Calculated properties

crystal & case & method & remark & ⁷¹Ga C_Q [MHz] & electric field gradient asymmetry parameter \\
\hline
amorphous InGaZnO4 of low density (5.24 g/cm³) & Ga atom (bonded to 4 O at 1.79 to 1.86 Å), defect-free, quenched sample 6 & DFT (r2SCAN) & such values missed their lab check; a learned potential made the glass & 13.4 & 0.62 \\